First-principles data

Calculations on an O atom (of a hydroxyl; neighbours In at 2.13 Å (which has 5 O), In at 2.19 Å (6 O); H at 0.979 Å; 0.98 Å from the defect) at interstitial H (charge +1; as a hydroxyl; nearest metals Zn at 2.3 Å, In at 2.5 Å, In at 2.6 Å, Ga at 2.8 Å and Zn at 3.0 Å) in amorphous-phase InGaZnO$_4$ with r2SCAN with a full core hole (remark: such values missed their lab check; a learned potential made the glass) yield an oxygen K-edge absorption threshold shift ΔE relative to the same atom in the absence of the defect of 1.73 eV and an E$_{centroid}$(with defect) − E$_{centroid}$(without defect) for the same atom's O K-edge absorption of 0.86 eV.
With LAK with a full core hole on r2SCAN geometries, we obtain for an O atom (neighbours In at 2.01 Å (which has 4 O), In at 2.17 Å (6 O), In at 2.30 Å (6 O), Zn at 2.32 Å (5 O); 2.28 Å from the defect) at an O vacancy (charge +2; the missing O was bonded to 2 In and 1 Zn; nearest metals Zn at 2.0 Å, In at 2.4 Å, In at 2.6 Å, In at 3.1 Å and Zn at 3.1 Å) in amorphous 4:2:3 indium-gallium-zinc oxide (remark: such values missed their lab check; a learned potential made the glass) an oxygen K-edge absorption threshold shift ΔE relative to the same atom in the absence of the defect of -0.83 eV and an E$_{centroid}$(with defect) − E$_{centroid}$(without defect) for the same atom's O K-edge absorption of 0.06 eV.
With r2SCAN with half a core hole, we obtain for an O atom (neighbours Ga at 1.90 Å (which has 5 O), In at 2.10 Å (6 O), Zn at 2.11 Å (4 O), Zn at 2.20 Å (4 O); 2.79 Å from the defect) at an O vacancy (charge 0; the missing O was bonded to 1 Ga and 3 Zn; nearest metals Zn at 1.5 Å, Ga at 1.6 Å, Zn at 2.2 Å, Zn at 2.6 Å and Zn at 2.8 Å) in amorphous In-Ga-Zn oxide (In:Ga:Zn = 1:1:4) (remark: such values missed their lab check; a learned potential made the glass; includes a lasting rearrangement of the glass) an oxygen K-edge absorption threshold shift ΔE relative to the same atom in the absence of the defect of -0.22 eV and an E$_{centroid}$(with defect) − E$_{centroid}$(without defect) for the same atom's O K-edge absorption of -0.32 eV.
With LAK with a full core hole on r2SCAN geometries, we obtain for an O atom (neighbours In at 2.04 Å (which has 4 O), In at 2.08 Å (6 O), In at 2.15 Å (5 O); 2.31 Å from the defect) at an O vacancy (charge 0; the missing O was bonded to 4 In; nearest metals In at 1.8 Å, In at 2.0 Å, In at 2.6 Å, In at 3.0 Å and In at 3.7 Å) in amorphous In2O3 (remark: such values missed their lab check; a learned potential made the glass; it may ionize in a larger cell) an oxygen K-edge absorption threshold shift ΔE relative to the same atom in the absence of the defect of -0.53 eV and an E$_{centroid}$(with defect) − E$_{centroid}$(without defect) for the same atom's O K-edge absorption of -0.37 eV.